Formula; Space group; System; Theory; Remark; Result
In2AlP3; No. 164; neutral missing P atom (VP) (next to 3 Al and 3 In), calculated in a cell of 24 atoms; DFT-PBEsol; -; electronic density of states near the Fermi level (within about 0.4 eV) 0.307 states/eV per atom
ScInAl2N4; P3m1; -; DFT-PBE; -; calculated smallest valence-to-conduction band gap at the same k-point 1.633 eV
Ni2PAs; C2/m; -; DFT-PBEsol; -; electronic density of states near the Fermi level (within about 0.4 eV) 0.491 states/eV per atom
Be2Pb2As3P; No. 160; -; DFT-PBEsol; doubtful: the cell and its end members may not have kept one structure; mixing enthalpy with respect to R3m BePbAs2 and R3m BePbP2 13.42 meV atom⁻¹